HSEsol predicts that Ag10In3SnSb2 in Pm has a mean density of states in a window of roughly ±0.4 eV centred on E_F of 0.268 states/eV per atom.
hybrid DFT (HSE06) predicts that N_O in infinite-layer SrCuO2 (site fraction 1/16) has a mean density of states in a window of roughly ±0.4 eV centred on E_F of 0.213 states/eV per atom.